{"compound": "Mg3LaAl8", "space_group": "P3m1", "method": "PET-OMat-S (machine-learned potential)", "formation energy per atom [eV per atom]": -0.2}
{"compound": "Sc6Al2CN", "space_group": "Fm-3m", "system": "neutral Al vacancy, 40-atom cell", "method": "r2SCAN meta-GGA", "D(E) averaged from about 0.4 eV below to about 0.4 eV above EF [states/eV per atom]": 0.553}
{"compound": "SrMg4AgZn2", "space_group": "#166", "system": "In atom occupying an Ag lattice site, sublattice concentration 1/4", "method": "AM05", "remark": "doubtful: it includes the strain energy of another functional's geometry", "substitution energy E_sub [eV]": 0.3}
{"compound": "MoReS4", "space_group": "#7", "system": "two-dimensional crystal, 1 ML", "method": "r2SCAN+D3(BJ)", "mean nearest-neighbor separation [Å]": 2.377, "thickness d from the bottommost to the topmost atom [Å]": 3.235, "lattice parameter a [Å]": 5.452, "length of lattice vector b [Å]": 6.380}